Computed values

## near-interface C vacancy at nitrided SiO2 on the polar faces of 4H-SiC, 6.4 Å into the 4H-SiC from interface 1, the Si face, (0001), of 4H-SiC against nitrided SiO2, at a site bonded to 4 Si
HISS results
remark: one site in one model; the same calculation in HSE06 missed its lab check
+2/+1 CTL referenced to the 4H-SiC VBM: 1.78 eV
+1/0 CTL referenced to the 4H-SiC VBM: 1.86 eV
0/-1 CTL referenced to the 4H-SiC VBM: 3.14 eV
-1/-2 CTL referenced to the 4H-SiC VBM: 3.29 eV

## near-interface carbon interstitial in Al2O3/4H-SiC(0001), 0.6 Å deep in amorphous Al2O3, counted from interface 2 (C face (000-1) of 4H-SiC), coordinated by 1 C and 1 O at charge +2, by 1 Al, 1 C and 1 O at charge -4
r²SCAN results
remark: one site in one model; a metastable level in HSE06; includes a wider rearrangement of the stack; not converged with the cell's size; the same calculation in HSE06 missed its lab check
-1/-2 CTL referenced to the 4H-SiC VBM: 0.76 eV
-2/-3 CTL referenced to the 4H-SiC VBM: 1.43 eV
-3/-4 CTL referenced to the 4H-SiC VBM: 1.14 eV